r2SCAN shifted to the HSE06 gap predicts that RbGaAs2O7 (space group P-1) has a zero-frequency electronic refractive index of 1.70, a clamped-ion dielectric permittivity ε(∞) of 2.90, a real refractive index (589 nm) of 1.72, a Δn(λ → ∞) of 0.031, a birefringence (λ = 589 nm) of 0.032 and an Abbe number (νd) of 50. r2SCAN shifted to the HSE06 gap with spin–orbit coupling gives LiLaBiH (space group P4/nmm) a zero-frequency electronic refractive index of 4.16, a clamped-ion dielectric permittivity ε(∞) of 17.3, a real refractive index (589 nm) of 3.82, a Δn(λ → ∞) of 0.088, a birefringence (λ = 589 nm) of 0.508 and a threshold energy for direct absorption of 1 per micrometer of 0.65 eV. r2SCAN+rVV10 gives CsNa2GdBr6 (space group R3) a magnetic moment on the gadolinium atom of 6.98 μ_B. r2SCAN+rVV10 gives TlCdPS4 (space group P21/m) a hole effective mass at 18 degrees from the crystallographic c direction of 0.51 m0, a mh at 18° to the (100) plane normal of 0.94 m0 and a hole effective mass along b of 2.1 m0. r²SCAN predicts that YMg2Pt (space group Cmcm) has a 4d-projected local density of states at the Fermi level per eV per yttrium atom of 0.95 and a 5d-projected local density of states at the Fermi level per eV per platinum atom of 0.15. r²SCAN gives Mg2MnNbN4 (space group P2/m) a hyperbolic bandwidth of 0.24 eV and an average interband dielectric loss factor ε″ over the 800–2500 nm band of 3.3. r2SCAN+rVV10 gives Ba2Ag2Br (space group R-3m) an absorption cross section per unit volume of a small sphere in water from 400 to 700 nm of 39 μm²/μm³ and an absorption cross section per unit volume of a small sphere in water from 700 to 1350 nm of 9.8 μm²/μm³. HSE predicts that BaCaPI (space group R3m) has a calculated smallest direct gap of 2.26 eV, a calculated Eg (with SOC) of 2.09 eV and a calculated smallest same-k valence-to-conduction gap with SOC of 2.25 eV.